Calculated properties

| Compound | Symmetry | Case | Method | Change in relaxation volume upon pair formation [Å³] | Largest displacement among the host lattice atoms [angstrom] | Mo Bader charge [e] | Shortest Mo-Cu interatomic distance [angstrom] | Displacement of Mo from the ideal lattice site [angstrom] | F Bader charge [e] |
|---|---|---|---|---|---|---|---|---|---|
| Cu (copper) | Fm-3m | substitutional Mo-F pair (both on Cu sites), 2.10 Å pair in a 108-site cell, parent sites 2.53 Å apart, 4 host atoms common to both first shells | r²SCAN | 0.2 | 0.16 | 0.74 | 2.56 | 0.12 | -0.74 |